{"formula": "CuLa2Ni", "sg": "Fm-3m", "xc": "r2SCAN meta-GGA", "density of states within about 0.2 eV of the Fermi energy [states/eV per atom]": 0.846, "Fermi-surface average of v_F [10⁵ m/s]": 3.883, "relative total energy (P21/m phase taken as zero) [meV per atom]": 71.23}
{"formula": "K2SI3Br3", "sg": "Fmm2", "xc": "mTASK", "median optical transition energy [eV]": 3.205}
{"formula": "Be2Ca3Cu2P4", "sg": "P-3m1", "xc": "PET-OMAD-S (machine-learned potential)", "lowest zone-centre optic mode frequency (negative when imaginary) [cm-1]": 71.19}
{"formula": "MgO3V", "sg": "R-3", "case": "in the ferromagnetic phase", "xc": "HISS", "calculated bandgap energy [eV]": 3.8}
{"formula": "MoNb2TaW4", "sg": "C2/m", "xc": "PET-OMat-S (machine-learned potential)", "lowest zone-centre optic mode frequency (negative when imaginary) [cm-1]": 136.5}
{"formula": "C2H10N2O5", "sg": "P21212", "case": "+2.4% biaxial strain in the (100) plane, other dimensions held", "xc": "rVV10", "hole conductivity effective mass (directional harmonic mean) [mₑ]": 4.597, "total energy per atom referenced to zero strain [meV per atom]": 2.057, "half-trace of the in-plane stress tensor (compression negative) [GPa]": 1.611}
{"formula": "VTiSi4", "sg": "F222", "case": "-3% biaxial strain in the (001) plane", "xc": "r2SCAN meta-GGA", "unit-cell edge length a [Å]": 4.522, "lattice constant b [Å]": 7.842, "lattice parameter c [Å]": 8.502, "density ρ [g/cm^3]": 4.652, "mean nearest-neighbour distance [Å]": 2.485, "minimum distance from V to its nearest neighbors [Å]": 2.507}
{"formula": "Ca6SO2F6", "sg": "P-31m", "xc": "r²SCAN+D3(BJ)", "Hill shear modulus [GPa]": 45.99, "VRH Young's modulus [GPa]": 117.6, "c11 [GPa]": 144.8, "c12 [GPa]": 64.16, "c13 [GPa]": 60.76}